DFT results

[HSE06] (100)-oriented YLaBC2 surface [I4mm, No. 107], thickness t = 11.2 Å (remark: doubtful: it includes the strain energy of another functional's geometry): surface energy σ = 1.39 J m⁻²
[BLYP] SrPtAuSn2 [P4/nmm], (100) surface, 4.7 Å film (remark: doubtful: it includes the strain energy of another functional's geometry): surface energy σ = 0.41 J m⁻²